crystal & space group & case & functional & remark & E_surf [J m-2] & lab value \\
\hline
Ru₃NiAl₆ intermetallic & Amm2 & (010) surface plane, 6.5 Å thick film & DFT-LDA & doubtful: it includes the strain energy of another functional's geometry & 2.21 & - \\
Ta₃Mo intermetallic & P4/nmm & (001) surface plane, 13.0 Å thick film & MACE-MPA-0 (machine-learned potential) & - & 2.92 & - \\
MgIr₂Zn₆ intermetallic & R3̄m & (112̄0) surface plane, 7.3 Å thick film & PET-OMat-S (machine-learned potential) & - & 0.95 & - \\
Pt₂Ni₅Ga₂ intermetallic & C2/m & (110) surface plane, 6.8 Å thick film & MACE-MPA-0 (machine-learned potential) & - & 1.97 & - \\
LiFeSi2O6 & C2/c & (001) surface, 9.9 Å film & SevenNet-0 (machine-learned potential) & not the ground state & 1.06 & - \\
UPO4Cl & Cmcm & (001) surface, 3.5 Å film & SevenNet-l3i5 (machine-learned potential) & - & 0.64 & - \\
TiSiSb & P4/nmm & (100) surface plane, 7.2 Å thick film & vdW-DF-cx & doubtful: it includes the strain energy of another functional's geometry & 1.73 & - \\
Pt₂Sn₃ intermetallic & R3̄c & (101̄1) surface plane, 11.1 Å thick film & DFT (r2SCAN) & - & 1.04 & - \\
CrRh₂ intermetallic & I4/mmm & (110) surface plane, 9.4 Å thick film & PET-OMat-S (machine-learned potential) & - & 2.59 & - \\
Fe₅Pt₂Pd₂Ni intermetallic & P4mm & (110) surface plane, 3.7 Å thick film & hybrid DFT (HSE06) & doubtful: it includes the strain energy of another functional's geometry & 1.83 & - \\
Mg₂Zr₂Ti intermetallic & I4/mmm & (110) surface plane, 8.5 Å thick film & r2SCAN+D3(BJ)-ATM & - & 1.62 & - \\
TaNb₈ intermetallic & I4/mmm & (100) surface plane, 4.9 Å thick film & r2SCAN+SOC & doubtful: it includes the strain energy of another functional's geometry & 2.34 & - \\
lanthanum rhodium germanide LaRhGe & C2/m & (001) surface plane, 20.7 Å thick film & PET-OMat-S (machine-learned potential) & - & 0.60 & - \\
Ni₇Zn₃ intermetallic & C2/m & (010) surface plane, 3.6 Å thick film & DFT (r2SCAN) & doubtful & 2.04 & - \\
CaMg2Cu4 & I4/mmm & (100) surface, 9.9 Å film & SG4 & doubtful: it includes the strain energy of another functional's geometry & 1.31 & - \\
Ba₂Al intermetallic & P6̄2m & (101̄0) surface plane, 7.6 Å thick film & DFT-LDA & doubtful: it includes the strain energy of another functional's geometry & 0.63 & - \\
HfAuIn intermetallic & Cmcm & (001) surface plane, 6.8 Å thick film & DFT (r2SCAN) & - & 1.33 & - \\
Ra₂CaSeO₆ & Fm3̄m & (110) surface plane, 8.8 Å thick film & DFT (r2SCAN) & - & 1.25 & - \\
TaFe₂Pt intermetallic & I4̄m2 & (100) surface plane, 7.4 Å thick film & DFT (PBEsol) & - & 2.98 & - \\
magnesium nickel silicide MgNi₂Si₂ & I4/mmm & (100) surface plane, 7.6 Å thick film & HSE12s & doubtful: it includes the strain energy of another functional's geometry & 1.35 & - \\
anatase titania & - & (101) surface plane, 10.5 Å thick film & SevenNet-l3i5+D3(BJ) (machine-learned potential) & - & 0.79 & TiO2 (anatase, I41/amd): mean surface energy 0.7 J/m² \\
CoCu₃Sn₆ intermetallic & P2₁/c & (001) surface plane, 13.7 Å thick film & PET-OMat-S (machine-learned potential) & - & 0.74 & - \\
Ti₃MoGa₂ intermetallic & P4/mmm & (110) surface plane, 11.3 Å thick film & DFT (PBEsol) & - & 2.07 & - \\
Ag₂SnS₂Te & Cmc2₁ & (100) surface plane, 18.4 Å thick film & DFT (r2SCAN) & - & 0.20 & - \\
MgNb₂Ir₂ intermetallic & P4/mbm & (100) surface plane, 15.3 Å thick film & r2SCAN+SOC & - & 2.63 & - \\
Sc₅PdGa₄ intermetallic & P4/mmm & (110) surface plane, 7.0 Å thick film & BEEF-vdW & doubtful: it includes the strain energy of another functional's geometry & 1.25 & - \\
Sr3Mg2Zn7 & C2/m & (100) surface, 14.0 Å film & SG4 & doubtful: it includes the strain energy of another functional's geometry & 0.78 & - \\
AgGaTe2 & P21/c & (010) surface, 4.1 Å film & DFT-LDA & doubtful: it includes the strain energy of another functional's geometry & 0.37 & - \\
BaCuSn intermetallic & C2/m & (110) surface plane, 16.6 Å thick film & hybrid DFT (HSE06) & doubtful: it includes the strain energy of another functional's geometry & 0.72 & - \\
zirconium iridium phosphide Zr₂IrP & P2₁/m & (010) surface plane, 3.8 Å thick film & SG4 & doubtful: it includes the strain energy of another functional's geometry & 2.13 & - \\
Li2BrI & Cm & (010) surface, 4.3 Å film & DFT (r2SCAN) & - & 0.16 & - \\
Co3AgCu2 & P3m1 & (11-20) surface, 6.4 Å film & DFT (r2SCAN) & - & 1.65 & - \\